Compound; Space group; Theory; Remark; ΔHf [eV/atom]
AlB3N3As; #156; r2SCAN+rVV10; doubtful: it includes the strain energy of another functional's geometry; -0.84